Simulation summary

[r2SCAN] Tb₂Rh₉B₆ in P6/mmm: bulk modulus = 220 GPa